{"formula": "wurtzite-derived MoZn3N4", "case": "elements: metals", "xc": "hybrid DFT (HSE06)", "energy cost of the most favourable interchange of two atoms of different species [eV]": 4.32}